Simulation summary

1. hydroxylated anatase TiO2(001) at a terminal OH coverage of 4.7 nm⁻², surface Ti atom (bonded to 6 O; 1.5 Å below the adsorbate-free surface's top heavy atom) beside intact adsorbed Hf(OMe)4, adsorbate coverage of 0.78 per nm²: PBEsol ΔSCF on r2SCAN+rVV10 geometries (remark: its lab check passed, but had no case like this; the real surface's full reconstruction is left out; less sure for a transition metal in a compound) Ti 2p3/2 relative binding energy (substrate line set to zero) -0.03 eV
2. clean C54 TiSi2(001) surface, surface Ti atom (bonded to 6 Si, and to C of the adsorbate; 0.1 Å below the adsorbate-free surface's top heavy atom; one of 2 alike) beside reacted CF (split into C (on Si and Ti) and F (on Ti)), adsorbate coverage of 0.64 per nm²: r2SCAN ΔSCF on r2SCAN+rVV10 geometries (remark: its lab check passed, but had no case like this; the thin slab distorts; the surface is metastable, as it has a lower form; other products may be lower) Ti 2p3/2 relative binding energy (substrate line set to zero) 0.48 eV, Ti 2p3/2 BE shift from the substrate line (initial-state part only) 0.81 eV, Ti 2p3/2 XPS shift due to final-state effects, measured from the substrate's own peak -0.33 eV
3. clean (100)-oriented TiN surface, surface Ti atom (bonded to 5 N, and to C of the adsorbate; 0.1 Å below the adsorbate-free surface's top heavy atom; one of 2 alike) beside intact adsorbed CF, adsorbate coverage of 0.86 per nm²: RPBE ΔSCF on r2SCAN+rVV10 geometries (remark: its lab check passed, but had no case like this; at best metastable, as a reacted form is lower) Ti 2p3/2 relative binding energy (substrate line set to zero) 0.07 eV